Computed values

At the transition-state theory with Eckart tunneling on ωB97M-V//ωB97X-D3(BJ) level, the gas-phase abstraction Rh(acac)(cod) + CH3 → Rh(CH3C(O)CHC(CH2)O)(cod) + CH4 (acac: acetylacetonate, cod: 1,5-cyclooctadiene) (remark: not checked against measurements) shows a base-10 logarithm of the limiting high-pressure rate constant k∞ in cm³ molecule⁻¹ s⁻¹ at 100 °C of -18.2, a base-10 logarithm of the limiting high-pressure rate constant k∞ in cm³ molecule⁻¹ s⁻¹ at 200 °C of -17.3, a base-10 logarithm of the limiting high-pressure rate constant k∞ in cm³ molecule⁻¹ s⁻¹ at 300 °C of -16.6 and a base-10 logarithm of the limiting high-pressure rate constant k∞ in cm³ molecule⁻¹ s⁻¹ at 400 °C of -16.0.

According to transition-state theory with Eckart tunneling on ωB97M-V//ωB97X-D3(BJ), the vapor-phase conversion of InH₂Cl and SiH₄ into InH₃ and SiH₃Cl by exchange of ligands (remark: not checked against measurements) has a base-10 logarithm of the limiting high-pressure rate constant k∞ in cm³ molecule⁻¹ s⁻¹ at 100 °C of -24.1, a base-10 logarithm of the limiting high-pressure rate constant k∞ in cm³ molecule⁻¹ s⁻¹ at 200 °C of -21.7, a base-10 logarithm of the limiting high-pressure rate constant k∞ in cm³ molecule⁻¹ s⁻¹ at 300 °C of -20.0 and a base-10 logarithm of the limiting high-pressure rate constant k∞ in cm³ molecule⁻¹ s⁻¹ at 400 °C of -18.9.

According to transition-state theory with Eckart tunneling on PW6B95-D3(BJ)//ωB97X-D3(BJ), the gas-phase silylation Hf(N(CH3)2)3Cp + SiH4 → Hf(N(CH3)2)3(SiH3) + CpH (remark: not checked against measurements) has a base-10 logarithm of the limiting high-pressure rate constant k∞ in cm³ molecule⁻¹ s⁻¹ at 100 °C of -46.1, a base-10 logarithm of the limiting high-pressure rate constant k∞ in cm³ molecule⁻¹ s⁻¹ at 200 °C of -39.1, a base-10 logarithm of the limiting high-pressure rate constant k∞ in cm³ molecule⁻¹ s⁻¹ at 300 °C of -34.6 and a base-10 logarithm of the limiting high-pressure rate constant k∞ in cm³ molecule⁻¹ s⁻¹ at 400 °C of -31.4.

According to transition-state theory with Eckart tunneling on r²SCAN-D4//ωB97X-D3(BJ), the gas-phase ligand exchange Cu(hfac)(vtms) + BH3 → CuH(vtms) + BH2OC(CF3)(CHC(CF3)(O)) (hfac: hexafluoroacetylacetonate, vtms: vinyltrimethylsilane, SiC5H12) (remark: not checked against measurements; overstated, as the saddle lies below the reactants) has a base-10 logarithm of the limiting high-pressure rate constant k∞ in cm³ molecule⁻¹ s⁻¹ at 100 °C of -12.1, a base-10 logarithm of the limiting high-pressure rate constant k∞ in cm³ molecule⁻¹ s⁻¹ at 200 °C of -11.0, a base-10 logarithm of the limiting high-pressure rate constant k∞ in cm³ molecule⁻¹ s⁻¹ at 300 °C of -10.6 and a base-10 logarithm of the limiting high-pressure rate constant k∞ in cm³ molecule⁻¹ s⁻¹ at 400 °C of -11.0.